1. Ba4FeO12Os2 (space group No. 166): r²SCAN shear modulus of elasticity 57.3 GPa, Young's modulus (Y) 148 GPa, ν 0.29, density ρ 7.57 g/cm^3, bulk modulus under hydrostatic loading 115 GPa, universal anisotropic index 0.39
2. AsAuBa4O (space group No. 63): r2SCAN+rVV10 shear modulus of elasticity 17.2 GPa, Young's modulus (Y) 45.2 GPa, ν 0.31, density ρ 6.11 g/cm^3, bulk modulus under hydrostatic loading 39.8 GPa, universal anisotropic index 0.33
3. AlPt6Y (space group No. 123): r²SCAN shear modulus of elasticity 72.3 GPa, Young's modulus (Y) 195 GPa, ν 0.35, density ρ 16.7 g/cm^3, bulk modulus under hydrostatic loading 211 GPa, universal anisotropic index 0.46
4. Al2CuV (space group No. 123): r²SCAN shear modulus of elasticity 71.0 GPa, Young's modulus (Y) 179 GPa, ν 0.26, density ρ 5.13 g/cm^3, bulk modulus under hydrostatic loading 122 GPa, universal anisotropic index 3.7